compound, case, functional, remark, Moss–Burstein shift from rigid-band filling of the pure host to the same electron concentration [eV], optical effective mass m*_opt from rigidly filling the undoped host's conduction band with as many electrons [m_e], unscreened intraband plasma energy ħω_p of the dopant-free host with the Fermi level rigidly shifted to the same electron density [eV]
Zn2SnO4 (P4122) with F on 1.56% of the O sites (7.7×10²⁰ cm⁻³), "periodic array of neutral dopants, site beside 3 Zn and 1 Sn, at the undoped r2SCAN lattice, site symmetry 1, no spin-orbit coupling", r²SCAN, "the same calculation in HSE06 missed its lab check; another form is close in energy, and other methods may prefer it", 0.963, 0.399, 1.63